Simulation summary

| compound | space group | method | result |
|---|---|---|---|
| Y₂ZrO₅ (yttrium zirconium oxide) | Pnma | HSE | computed minimum vertical gap between the valence and conduction bands 4.70 eV |
| Hf-Pt compound Hf₂Pt₃ | Cmcm | r2SCAN+rVV10 | imaginary part of the interband dielectric function averaged over 800–2500 nm 22.8; average C_abs/V of a small sphere in water (λ = 700–1350 nm) 8.9 μm² per μm³; average C_abs/V of a small sphere in water (λ = 400–700 nm) 11.8 μm² per μm³ |